{"formula": "a-InGaZnO4", "case": "Zn atom (bonded to 4 O; 3.69 Å from the defect) at an O vacancy (charge +2; the missing O was bonded to 1 Ga and 2 Zn; nearest metals Zn at 1.9 Å, Ga at 2.1 Å, Zn at 2.6 Å, Zn at 2.8 Å and Zn at 3.3 Å)", "xc": "r²SCAN", "remark": "not checked against measurements; a learned potential made the glass; without the cell's charged background, about 0.2 eV higher per unit of positive charge; with the core hole its sign may differ", "initial-state Zn 1s binding-energy shift (relative to its element's mean in the defect-free film) [eV]": 0.10, "initial-state Zn 1s binding-energy shift (relative to the same atom without the defect) [eV]": 0.09}